Within hybrid DFT (HSE06), neutral V_Li (site 3 of 5) in Li5PCl2 (space group P2/m) (32 atoms/cell) is found to have a calculated maximum bandgap in the neighbourhood of the Fermi energy of 1.940 eV, a calculated highest occupied to lowest unoccupied eigenvalue gap of 0.000 eV and a largest local spin magnetic moment μ_spin of 0.115 μ_B.